Computed values

Formula	Space group	Functional	Width of hyperbolic range [eV]	Mean interband ε2 from 800 to 2500 nm
Ti4WPd3	P4/mmm	r²SCAN	0.00	48
SnAl$_{2}$Mg$_{5}$	I4/mcm	r²SCAN	0.00	62